Simulation summary

| Crystal | System | Theory | Shortest Li-N bond length to the leaving ligand in the reactant [Å] | Longest Li-N bond length to the leaving ligand in the reactant [Å] | Total Wiberg-Mayer bond order to the dissociating ligand | Σq_Bader over the atoms of the leaving ligand, reactant state [e] | ΔE_elec for dissociation into unrelaxed fragments [kJ/mol] |
|---|---|---|---|---|---|---|---|
| gas-phase reaction Li(guan) → Li + guan | guan: N,N'-diisopropyl-2-dimethylamidoguanidinato | PBE0-D3(BJ) | 1.874 | 1.878 | 0.32 | -0.90 | 410 |